{"compound": "IrZn5", "space_group": "Cmmm", "system": "193Ir Mössbauer spectrum", "method": "r2SCAN", "nuclear quadrupole splitting of Ir [mm/s]": -0.75, "Ir-site V_zz [×10²¹ V/m²]": -4.46, "(V_xx − V_yy)/V_zz at the Ir site": 0.76}
{"compound": "La3IrIn3Ge2", "space_group": "P-62m", "system": "193Ir Mössbauer spectrum", "method": "r2SCAN", "nuclear quadrupole splitting of Ir [mm/s]": 1.09, "Ir-site V_zz [×10²¹ V/m²]": 7.08, "(V_xx − V_yy)/V_zz at the Ir site": 0.00}
{"compound": "calcium iridium silicide (Ca3Ir2Si3)", "space_group": "Pnma", "system": "Mössbauer signal from 193Ir nuclei", "method": "r2SCAN", "nuclear quadrupole splitting of Ir [mm/s]": 1.78, "Ir-site V_zz [×10²¹ V/m²]": 10.4, "(V_xx − V_yy)/V_zz at the Ir site": 0.82}
{"compound": "copper manganese iridium oxide (CuMnIrO6)", "space_group": "P-1", "system": "Mössbauer signal from 193Ir nuclei", "method": "r2SCAN", "nuclear quadrupole splitting of Ir [mm/s]": 1.59, "Ir-site V_zz [×10²¹ V/m²]": 9.95, "(V_xx − V_yy)/V_zz at the Ir site": 0.48}
{"compound": "vanadium gold nitride (V2AuN)", "space_group": "R-3m", "system": "Mössbauer signal from 197Au nuclei", "method": "r2SCAN", "nuclear quadrupole splitting of Au [mm/s]": -1.92, "Au-site V_zz [×10²¹ V/m²]": -18.1, "(V_xx − V_yy)/V_zz at the Au site": 0.00}
{"compound": "intermetallic La6Ir3Au2", "space_group": "C2/m", "system": "Mössbauer signal from 197Au nuclei", "method": "r2SCAN", "nuclear quadrupole splitting of Au [mm/s]": 0.26, "Au-site V_zz [×10²¹ V/m²]": 2.41, "(V_xx − V_yy)/V_zz at the Au site": 0.45}
{"compound": "intermetallic Ag2Au2In", "space_group": "C2/c", "system": "Mössbauer signal from 197Au nuclei", "method": "r2SCAN", "nuclear quadrupole splitting of Au [mm/s]": -0.60, "Au-site V_zz [×10²¹ V/m²]": -4.97, "(V_xx − V_yy)/V_zz at the Au site": 0.95}
{"compound": "intermetallic Mg5PdAu2Sn2", "space_group": "P4/mbm", "system": "Mössbauer signal from 197Au nuclei", "method": "r2SCAN", "nuclear quadrupole splitting of Au [mm/s]": 1.22, "Au-site V_zz [×10²¹ V/m²]": 11.4, "(V_xx − V_yy)/V_zz at the Au site": 0.25}
{"compound": "ordered LiTa0.5Nb0.5IrAl", "space_group": "P-4m2", "system": "Mössbauer signal from 193Ir nuclei", "method": "r2SCAN", "nuclear quadrupole splitting of Ir [mm/s]": 0.14, "Ir-site V_zz [×10²¹ V/m²]": 0.78, "(V_xx − V_yy)/V_zz at the Ir site": 1}
{"compound": "potassium sodium gold oxide (KNa2AuO2)", "space_group": "Pnnm", "system": "Mössbauer signal from 197Au nuclei", "method": "r2SCAN", "nuclear quadrupole splitting of Au [mm/s]": -5.83, "Au-site V_zz [×10²¹ V/m²]": -54.9, "(V_xx − V_yy)/V_zz at the Au site": 0.06}
{"compound": "thallium gold selenide (TlAuSe)", "space_group": "Imma", "system": "Mössbauer signal from 197Au nuclei", "method": "r2SCAN+rVV10", "nuclear quadrupole splitting of Au [mm/s]": -4.95, "Au-site V_zz [×10²¹ V/m²]": -46.7, "(V_xx − V_yy)/V_zz at the Au site": 0.02}
{"compound": "neodymium iridium oxide (Nd3IrO7)", "space_group": "Pm", "system": "Mössbauer signal from 193Ir nuclei", "method": "r2SCAN", "nuclear quadrupole splitting of Ir [mm/s]": 4.24, "Ir-site V_zz [×10²¹ V/m²]": 24.3, "(V_xx − V_yy)/V_zz at the Ir site": 0.92}
{"compound": "intermetallic CeAu4Zn2", "space_group": "I4/mmm", "system": "Mössbauer signal from 197Au nuclei", "method": "r2SCAN", "nuclear quadrupole splitting of Au [mm/s]": 1.52, "Au-site V_zz [×10²¹ V/m²]": 13.7, "(V_xx − V_yy)/V_zz at the Au site": 0.56}
{"compound": "intermetallic Mg5IrPd4", "space_group": "P4/mmm", "system": "Mössbauer signal from 193Ir nuclei", "method": "r2SCAN", "nuclear quadrupole splitting of Ir [mm/s]": 1.13, "Ir-site V_zz [×10²¹ V/m²]": 7.32, "(V_xx − V_yy)/V_zz at the Ir site": 0.00}
{"compound": "lanthanum iridium telluride (La2IrTe)", "space_group": "R-3m", "system": "Mössbauer signal from 193Ir nuclei", "method": "r2SCAN+rVV10", "nuclear quadrupole splitting of Ir [mm/s]": -1.42, "Ir-site V_zz [×10²¹ V/m²]": -9.20, "(V_xx − V_yy)/V_zz at the Ir site": 0.00}
{"compound": "intermetallic MnNiIrGa", "space_group": "I-4m2", "system": "Mössbauer signal from 193Ir nuclei", "method": "r2SCAN", "nuclear quadrupole splitting of Ir [mm/s]": 1.67, "Ir-site V_zz [×10²¹ V/m²]": 10.8, "(V_xx − V_yy)/V_zz at the Ir site": 0.00}
{"compound": "iron iridium iodide (Fe2IrI8)", "space_group": "Cm", "system": "Mössbauer signal from 193Ir nuclei", "method": "r2SCAN+rVV10", "nuclear quadrupole splitting of Ir [mm/s]": -0.48, "Ir-site V_zz [×10²¹ V/m²]": -3.12, "(V_xx − V_yy)/V_zz at the Ir site": 0.03}
{"compound": "yttrium iridium germanide (Y2Ir3Ge)", "space_group": "P6_3/mmc", "system": "Mössbauer signal from 193Ir nuclei", "method": "r2SCAN", "nuclear quadrupole splitting of Ir [mm/s]": -3.62, "Ir-site V_zz [×10²¹ V/m²]": -21.3, "(V_xx − V_yy)/V_zz at the Ir site": 0.80}
{"compound": "barium gold zinc silicide (Ba2Au6ZnSi)", "space_group": "Fm-3m", "system": "Mössbauer signal from 197Au nuclei", "method": "r2SCAN", "nuclear quadrupole splitting of Au [mm/s]": -3.34, "Au-site V_zz [×10²¹ V/m²]": -31.5, "(V_xx − V_yy)/V_zz at the Au site": 0.00}
{"compound": "TaFeRuIr", "space_group": "Pmmm", "system": "193Ir Mössbauer spectrum", "method": "r2SCAN", "nuclear quadrupole splitting of Ir [mm/s]": 2.71, "Ir-site V_zz [×10²¹ V/m²]": 17.5, "(V_xx − V_yy)/V_zz at the Ir site": 0.19}
{"compound": "Zr3Ir2Au3", "space_group": "P-62m", "system": "193Ir Mössbauer spectrum", "method": "r2SCAN", "nuclear quadrupole splitting of Ir [mm/s]": 3.92, "Ir-site V_zz [×10²¹ V/m²]": 25.4, "(V_xx − V_yy)/V_zz at the Ir site": 0.00}
{"compound": "C8H24AuIP2", "space_group": "Cmcm", "system": "Mössbauer signal from 197Au nuclei", "method": "r2SCAN+rVV10", "nuclear quadrupole splitting of Au [mm/s]": 7.76, "Au-site V_zz [×10²¹ V/m²]": 73.1, "(V_xx − V_yy)/V_zz at the Au site": 0.06}
{"compound": "palladium gold sulfide (PdAuS2)", "space_group": "R-3m", "system": "Mössbauer signal from 197Au nuclei", "method": "r2SCAN", "nuclear quadrupole splitting of Au [mm/s]": -4.71, "Au-site V_zz [×10²¹ V/m²]": -44.4, "(V_xx − V_yy)/V_zz at the Au site": 0.00}
{"compound": "intermetallic LaMg4Ir2", "space_group": "P4_2/mnm", "system": "Mössbauer signal from 193Ir nuclei", "method": "r2SCAN", "nuclear quadrupole splitting of Ir [mm/s]": -3.49, "Ir-site V_zz [×10²¹ V/m²]": -22.6, "(V_xx − V_yy)/V_zz at the Ir site": 0.12}